Calculated properties

compound & space group & system & theory & remark & electron band mass [mₑ] \\
\hline
SeTe$_2$ & P6$_3$mc, hexagonal & +3% [0001] uniaxial strain & DFT (LDA) & - & 0.10 \\
In3GaAl2As6 & Cm & +1.2% biaxial strain in the (001) plane & DFT-r2SCAN & - & 0.06 \\
C$_4$F$_6$ & R$\bar{3}$m, rhombohedral & - & rVV10 & doubtful & 6.83 \\
C$_3$NH$_5$Br & - & 2D slab & rVV10 & doubtful & 7.08 \\